Calculated properties

BeCdGe$_{2}$As$_{4}$ [I$\bar{4}$], point defect $\mathrm{Al_{Cd}}$, substituted fraction x = 1/5 | mBJ | computed widest DOS gap near the Fermi level E$_{F}$ 0.924 eV | computed highest occupied to lowest unoccupied eigenvalue gap 0.000 eV
Sr3Fe3Si2NbO14 [P321], Ge substituting for Si, 1 in 6 | r2SCAN0 (remark: not the ground state) | computed widest DOS gap near the Fermi level E$_{F}$ 5.103 eV | computed highest occupied to lowest unoccupied eigenvalue gap 5.103 eV | total spin magnetic moment of the cell 45 Bohr magnetons | largest atomic spin magnetic moment 4.242 Bohr magnetons